* monoclinic HfO2(010) between TiN(001) electrodes with 3.7 more O per nm², added O atom (bonded to 6 Ti at 2.17 to 2.22 Å; 4.2 Å into the electrode from the electrode's outer plane) at O on N's site (4.2 Å into the electrode from the electrode's outer plane) in a stack: r2SCAN ΔSCF (remark: atoms' shifts narrowly missed their lab check; one small model of the interface; the shift's zero is unsure by a few tenths of an eV; includes this model's interface dipole) core-level O 1s binding-energy shift (relative to the mean line 3 to 5.5 Å from the metal in the monoclinic HfO2(010) without the defect) 0.50 eV
* low-cristobalite SiO₂ (101) facet terminated by single silanols at 4.9/nm², O atom (in C3H11HfO6Ti; bonded to H and Hf; one of 2 alike) of the adsorbed product of the step Hf-O-H* + Ti(OMe)4 → Hf-O-Ti(OMe)3* + MeOH (earlier: HfCl4 binds at O-H and loses Cl as HCl, then H2O replaces the grafted group's Cl with OH, releasing HCl (three times)), 0.61 nm⁻² coverage: r2SCAN ΔSCF on r2SCAN+rVV10 geometries (remark: not checked against measurements; the product may have lower forms) core-level O 1s binding-energy shift (relative to O bonded to 2 H in gaseous H2O) -2.47 eV, initial-state part of the O 1s shift (relative to O bonded to 2 H in gaseous H2O) 0.03 eV, final-state (screening) part of the O 1s shift (relative to O bonded to 2 H in gaseous H2O) -2.50 eV
* InGaZnO₄ (indium gallium zinc oxide) (P2/m), Hf_In–Hf_In complex, Ga and Zn ordered in rows, charge +2, on the In site with 6 O at 2.17 to 2.23 Å, atom: O with 1 Zn at 2.08 Å, 2 Hf at 2.09 to 2.18 Å and 1 In at 2.19 Å, 2.1 Å from the defect: r2SCAN ΔSCF (remark: such values missed their lab check) core-level O 1s binding-energy shift (relative to the same site in the perfect crystal) 0.70 eV, core-level O 1s binding-energy shift (relative to the mean over O's sites in the perfect crystal) 0.46 eV, initial-state part of the O 1s shift (relative to the same site in the perfect crystal) 0.53 eV, final-state (screening) part of the O 1s shift (relative to the same site in the perfect crystal) 0.17 eV
* bixbyite In2O3 (Ia-3), Al on In's site next to N on O's site, charge +1, on the In site with 6 O at 2.13 to 2.23 Å, atom: O with 1 N at 1.60 Å, 1 Al at 2.01 Å and 2 In at 2.38 to 2.40 Å, 1.6 Å from the defect: HSE06 ΔSCF on r2SCAN geometries (remark: such values missed their lab check) core-level O 1s binding-energy shift (relative to the perfect crystal) 1.55 eV
* uncovered (111) face of CoSi₂ with a terminal silicon–cobalt–silicon trilayer, O atom (bonded to 2 Si of the surface) of reacted O3 (split into 2 × O (on Si) and O (on Co and Si)), 0.91 nm⁻² coverage: r2SCAN ΔSCF on r2SCAN+rVV10 geometries (remark: not checked against measurements; other products may be lower) core-level O 1s binding-energy shift (relative to O bonded to O in gaseous O3, after adding the adsorbate-free surface's work function) -5.50 eV, initial-state part of the O 1s shift (relative to O bonded to O in gaseous O3, after adding the adsorbate-free surface's work function) -1.92 eV, final-state (screening) part of the O 1s shift (relative to O bonded to O in gaseous O3, after adding the adsorbate-free surface's work function) -3.58 eV
* Ga₂O₃ in the amorphous state, O atom (neighbours Ga at 1.81 Å (which has 4 O), Ga at 1.92 Å (4 O), Ga at 1.94 Å (5 O); H at 2.26 Å; 2.26 Å from the defect) at an O vacancy holding one H (charge -1; as H on metal; the missing O was bonded to 3 Ga; nearest metals Ga at 1.3 Å, Ga at 1.8 Å, Ga at 2.5 Å, Ga at 3.0 Å and Ga at 3.1 Å): HSE06 ΔSCF on r2SCAN geometries (remark: not checked against measurements; a learned potential made the glass; metals trap two of the electrons, and in HSE06 such forms are almost never as stable as charge +1; without the cell's charged background, about 0.2 eV higher per unit of positive charge) core-level O 1s binding-energy shift (relative to its element's mean in the defect-free film) -0.48 eV
* amorphous oxide of In and Ga in the atomic ratio 1:1, O atom (neighbours Ga at 1.88 Å (which has 4 O), Ga at 1.90 Å (4 O), In at 2.09 Å (5 O); 2.52 Å from the defect) at interstitial H (charge -1; as H on metal; nearest metals Ga at 1.6 Å, In at 1.9 Å, Ga at 2.7 Å, In at 2.9 Å and Ga at 3.0 Å): HSE06 ΔSCF on r2SCAN geometries (remark: not checked against measurements; a learned potential made the glass; usually not the lowest form at this charge; without the cell's charged background, about 0.2 eV higher per unit of positive charge) core-level O 1s binding-energy shift (relative to its element's mean in the defect-free film) 0.22 eV
* amorphous InGaZnO_x (In/Ga/Zn molar ratio 2/1/2), O atom (of a hydroxyl; neighbours In at 2.16 Å (which has 6 O), In at 2.31 Å (6 O); H at 0.969 Å; 0.97 Å from the defect) at interstitial H (charge +1; as a hydroxyl; nearest metals In at 2.6 Å, In at 2.7 Å, Zn at 2.7 Å, Zn at 2.8 Å and Zn at 3.0 Å): HSE06 ΔSCF on r2SCAN geometries (remark: a learned potential made the glass; without the cell's charged background, about 0.2 eV higher per unit of positive charge) core-level O 1s binding-energy shift (relative to its element's mean in the defect-free film) 1.32 eV